{"formula": "P42/nmc HfO2(100) on P42/mnm MgF2(110)", "xc": "r²SCAN+rVV10 with HSE06 band edges", "valence offset (film less substrate) [eV]": 2.61, "conduction offset (film less substrate) [eV]": -0.713}
{"formula": "TiSi(110) (Pnma) covered by SiTe2(01-11) (P-3m1)", "xc": "r²SCAN+rVV10", "work of separation [J/m²]": 1.56, "shortest distance across [Å]": 2.54, "contact potential [eV]": 0.333}
{"formula": "KBaHg6", "sg": "Amm2", "case": "(010) surface", "xc": "r2SCAN", "surface energy [J/m2]": 0.4}
{"formula": "TiO2(110) (P4_2/mnm)/HfO2(100) (P4_2/nmc) stack", "xc": "r²SCAN+rVV10 with HSE06 band edges", "valence offset (film less substrate) [eV]": 0.517, "conduction offset (film less substrate) [eV]": -2.41}
{"formula": "1L BiOI on a ZrTe2 electrode", "xc": "r²SCAN+rVV10", "unrelaxed work of separation [J/m²]": 0.217, "spacing [Å]": 3.68, "work function of the contact [eV]": 5.04, "change of vacuum level on adding the sheet [eV]": -0.0930}
{"formula": "NaBr(100) (Fm-3m) covered by InGaP2(100) (P-4m2) [zincblende (110)]", "xc": "r²SCAN+rVV10", "work of separation [J/m²]": 0.238, "shortest distance across [Å]": 3.01, "interface dipole [eV]": 0.493}
{"formula": "Sm2O2Se(01-11) (P-3m1)/BaTiO3(11-20) (R3m) stack", "xc": "r²SCAN+rVV10 with HSE06 band edges", "remark": "4f levels left out", "valence offset (film less substrate) [eV]": 2.51, "conduction offset (film less substrate) [eV]": 1.82}
{"formula": "In0.5625Al0.0625Ga0.375P/In0.375Ga0.625P on In0.125Ga0.875P(001)", "xc": "HSE06 with spin–orbit coupling", "electron barrier from the first layer into the second [eV]": 0.0671, "hole barrier from the first layer into the second [eV]": 0.0207, "calculated first layer's gap [eV]": 1.96, "calculated second layer's gap [eV]": 2.05}
{"formula": "YInO3(11-20) (P6_3cm) covered by NiAl(110) (Pm-3m)", "xc": "r²SCAN+rVV10", "remark": "this method failed a lab check: work of separation", "work of separation [J/m²]": 1.68}
{"formula": "AlAs(100) (F-43m) covered by HfTe3(001) (P2_1/m), coincidence cell 2", "xc": "r²SCAN+rVV10", "shortest distance across [Å]": 2.79, "interface dipole [eV]": -0.483}
{"formula": "1L Bi2Te3 on a Sn(100) electrode", "xc": "r²SCAN+rVV10 with HSE06 band edges", "remark": "this method failed a lab check: a barrier's change between two contacts, against spectra", "hole barrier [eV]": 1.28}
{"formula": "interface of In0.1875Ga0.8125Sb with In0.125Al0.875Sb, pseudomorphic on InAs0.875Sb0.125(001)", "xc": "HSE06 with spin–orbit coupling", "electron barrier from the first layer into the second [eV]": 0.606, "hole barrier from the first layer into the second [eV]": 0.392, "calculated first layer's gap [eV]": 0.404, "calculated second layer's gap [eV]": 1.40}
{"formula": "K2Se(110) (Fm-3m) covered by CaTiO3(001) (Pnma)", "xc": "r²SCAN+rVV10", "work of separation [J/m²]": 0.764, "shortest distance across [Å]": 2.69, "interface dipole [eV]": 1.18}
{"formula": "P63/mmc Ti(0001) on Pnma Sb2S3(101)", "xc": "r²SCAN+rVV10 with HSE06 band edges", "remark": "this method failed a lab check: a barrier's change between two metals on one substrate", "electron barrier [eV]": 0.829, "hole barrier [eV]": 0.956}
{"formula": "Si(111) (Fd-3m) covered by ScN(100) (Fm-3m)", "xc": "r²SCAN+rVV10", "shortest distance across [Å]": 1.79}
{"formula": "WTe2(001) (Pmn2_1)/AlN(11-20) (P6_3mc) stack, coincidence cell 3", "xc": "r²SCAN+rVV10 with HSE06 band edges", "remark": "this method failed a lab check: a barrier's change between two metals on one substrate", "electron barrier [eV]": 3.46, "hole barrier [eV]": 2.18}